DFT results

## Fe2Te3 (space group R-3, no. 148)
MACE-MPA-0 (machine-learned potential) results
lowest optical phonon frequency at Γ (imaginary shown as negative): 65.23 cm-1

## Bi2VAlO6 (space group P4/mmm, no. 123)
SevenNet-0 (machine-learned potential) results
lowest optical phonon frequency at Γ (imaginary shown as negative): -247.9 cm-1

## Ba2PdTe (space group R-3m, no. 166)
DFT (PBEsol) results
lowest optical phonon frequency at Γ (imaginary shown as negative): 60.79 cm-1

## GaAl2P3 (space group P3m1), +1.6% uniaxial strain along [0001]
r2SCAN meta-GGA results
lowest optical phonon frequency at Γ (imaginary shown as negative): 89.80 cm-1

## MoRuGe (space group P-6m2, no. 187)
MACE-MPA-0 (machine-learned potential) results
lowest optical phonon frequency at Γ (imaginary shown as negative): 58.66 cm-1

## Pd5Mn2Sb (space group I4/mmm, no. 139)
DFT (PBEsol) results
remark: not the ground state
lowest optical phonon frequency at Γ (imaginary shown as negative): 93.21 cm-1

## LaNb2Al4 (space group I4/mmm)
MACE-MPA-0 (machine-learned potential) results
lowest optical phonon frequency at Γ (imaginary shown as negative): 84.21 cm-1

## C5H12S4 (space group I-4, no. 82)
rVV10 results
lowest optical phonon frequency at Γ (imaginary shown as negative): 57.44 cm-1

## HfTiSi (space group P4/nmm, no. 129)
HSE06 hybrid DFT results
lowest optical phonon frequency at Γ (imaginary shown as negative): 81.64 cm-1

## Cd4S2SeTe (space group P3m1), -2% uniaxial strain along [0001]
DFT (PBEsol) results
lowest optical phonon frequency at Γ (imaginary shown as negative): 23.63 cm-1

## UTi2 (space group Fd-3m)
DFT (PBEsol) results
lowest optical phonon frequency at Γ (imaginary shown as negative): 72.28 cm-1

## C4H10O (space group P1, no. 1)
HSE06+D3(BJ) results
lowest optical phonon frequency at Γ (imaginary shown as negative): 42.20 cm-1

## Rb3TaSeTe3 (space group R3m, no. 160)
PET-OMat-S (machine-learned potential) results
lowest optical phonon frequency at Γ (imaginary shown as negative): 31.14 cm-1

## YLuSb (space group P4/nmm, no. 129)
DFT (PBEsol) results
lowest optical phonon frequency at Γ (imaginary shown as negative): 78.04 cm-1

## Ni2CuSn4 (space group R-3m)
MACE-MPA-0 (machine-learned potential) results
lowest optical phonon frequency at Γ (imaginary shown as negative): 66.52 cm-1

## LiGaC4N4 (space group P-43m)
PET-OMAD-S+D3(BJ) (machine-learned potential) results
lowest optical phonon frequency at Γ (imaginary shown as negative): 70.00 cm-1

## AgCuAlInSe4 (space group I-4, no. 82)
MACE-MPA-0 (machine-learned potential) results
lowest optical phonon frequency at Γ (imaginary shown as negative): 40.32 cm-1

## AgHg2GaS4 (space group I-42m, no. 121)
DFT (PBEsol) results
lowest optical phonon frequency at Γ (imaginary shown as negative): 28.22 cm-1

## Ba3As2P (space group P-62m, no. 189)
PET-OMat-S+D3(BJ) (machine-learned potential) results
lowest optical phonon frequency at Γ (imaginary shown as negative): 67.78 cm-1

## Ti3MoC3N (space group R3m)
DFT (PBEsol) results
lowest optical phonon frequency at Γ (imaginary shown as negative): 140.6 cm-1

## Sn2HgC3N6 (space group C2/m)
DFT (PBEsol) results
lowest optical phonon frequency at Γ (imaginary shown as negative): -87.95 cm-1

## FeGe2 (space group P4_2/mnm, no. 136)
DFT (PBEsol) results
lowest optical phonon frequency at Γ (imaginary shown as negative): 72.93 cm-1

## Ti2WRu3Si3 (space group Amm2)
PET-OMat-S (machine-learned potential) results
lowest optical phonon frequency at Γ (imaginary shown as negative): 67.90 cm-1

## Ir5Ag (space group P4/mmm)
PET-OMAD-S (machine-learned potential) results
lowest optical phonon frequency at Γ (imaginary shown as negative): 67.63 cm-1

## Zr4Co (space group Ibam)
EAM (force field) results
lowest optical phonon frequency at Γ (imaginary shown as negative): 42.51 cm-1

## Ca3Fe2O5F2 (space group I4/mmm)
MACE-MPA-0 (machine-learned potential) results
lowest optical phonon frequency at Γ (imaginary shown as negative): -102.7 cm-1

## Ba2CoNiSb2 (space group P-6m2, no. 187)
r2SCAN meta-GGA results
remark: doubtful
lowest optical phonon frequency at Γ (imaginary shown as negative): -341.6 cm-1

## ReMn2Ga (space group Fm-3m)
DFT (PBEsol) results
lowest optical phonon frequency at Γ (imaginary shown as negative): 116.8 cm-1

## RhIn2 (space group Fddd)
PET-MAD-S 1.6 (machine-learned potential) results
lowest optical phonon frequency at Γ (imaginary shown as negative): 47.38 cm-1

## Sn6SSeTe4 (space group P-3m1, no. 164)
MACE-MPA-0 (machine-learned potential) results
lowest optical phonon frequency at Γ (imaginary shown as negative): -29.11 cm-1

## NbCo4Al5 (space group P4/mmm)
PET-OMat-S (machine-learned potential) results
lowest optical phonon frequency at Γ (imaginary shown as negative): 95.81 cm-1

## FeRh2Al3 (space group P4/mmm, no. 123)
MACE-MPA-0 (machine-learned potential) results
lowest optical phonon frequency at Γ (imaginary shown as negative): 114.8 cm-1